Zn2HgSe3 (space group P1) by PBEsol0 → computed VBM–CBM gap 1.42 eV
RbScGeBr6 (space group P312) by PET-MAD-S 1.6+D3(BJ) (machine-learned potential) → lowest optical-branch frequency at the BZ center (negative for an imaginary mode) 17.70 cm^-1